First-principles data

With HISS, we obtain for Fe2BiSbO8 (Immm) (remark: not the ground state; doubtful: the cell and its end members may not have kept one structure) an energy of mixing ΔE_mix (reference states: FeBiO₄ and FeSbO₄, both in space group Cmmm) of 3.225 meV per atom.